MgO (magnesium oxide), (110) film, about 14 Å thick
functional: DFT (LDA)
ionization potential: 4.69 eV

ordered Mg0.5Zn0.5Rh2O4 (F-43m)
functional: DFT-PBE
electron effective mass: 0.59 m0

BiLi2NbO6 (11-20) (R-3), 10.4 Å film
functional: DFT-PBEsol
electron affinity: 6.20 eV

GaAl5N6 (P3m1), neutral Al vacancy (site 1 of 5), 48-atom cell
functional: r²SCAN+D4
theoretical largest energy gap near the Fermi level: 1.895 eV
theoretical gap between the highest occupied and lowest unoccupied levels: 0.050 eV